DFT results

Compound & Symmetry & System & Functional & Remark & Result \\
\hline
GaIn7Te3Se5 & P3m1, No. 156 & substitutional P impurity at the Se site (PSe) (site 2 of 5), on 1 of 15 sublattice sites & PBEsol+D3 & doubtful & net μ_spin per cell 0.470 Bohr magnetons; largest on-site spin moment 0.049 Bohr magnetons \\
AlGaIn6N8 & Cm, No. 8 & neutral vacant N site (VN) (site 4 of 8), 32-atom supercell, referenced to the pure elements & DFT-PBEsol & - & E_f 2.09 eV \\
VMo3Se8 & Pmm2, No. 25 & substitutional S impurity at the Se site (S_{Se}) (site 2 of 4), 12.5% S doping & r2SCAN+D3(BJ) & - & density of electronic states g(E) within roughly 0.4 eV on either side of the Fermi level 0.331 states/eV per atom \\
Mg2SeIBr & C2/m & - & rVV10 & - & ΔHf -1.44 eV/atom \\
AgZr2Se4 & I41/amd, No. 141 & substitutional Ti impurity at the Zr site (TiZr), on 1 of 8 sublattice sites & DFT-r2SCAN & - & substitutional energy 0.55 eV \\
Al4InAsSb4 & R3m, No. 160 & neutral vacant Sb site (VSb) (site 2 of 4), 70-atom supercell, referenced to the pure elements & r2SCAN+D3(BJ) & doubtful: it includes the strain energy of another functional's geometry & E_f 3.27 eV \\
Ag2RhMg3 & P4/mmm, No. 123 & substitutional In impurity at the Mg site (InMg) (13-fold site), on 1 of 12 sublattice sites & DFT-r2SCAN & - & density of electronic states g(E) within roughly 0.4 eV on either side of the Fermi level 0.274 states/eV per atom \\
Ag2BeGeS4 & I-4, No. 82 & - & r2SCAN+D3(BJ) & - & εs 8.9 \\